## one H2S molecule on free-standing monolayer h-BN with a triangular 16-atom hole (ten B and six N) whose 12 rim atoms are replaced by O, in its physisorption well on the upper side, the relaxed defect's two sides differing and one being called the upper
r2SCAN+rVV10 results
height of its centre of mass above the sheet's mid-plane: 2.62 Å
lateral distance of its centre of mass from the defect's centre: 3.09 Å
angle between the line from the molecule's S to the mean of its H and the normal that points away from the sheet: 164 degrees
Bader charge of the molecule: 0.00 e
shortest distance from the molecule's H to the sheet's O: 2.40 Å
shortest distance from the molecule's S to the sheet's O: 3.54 Å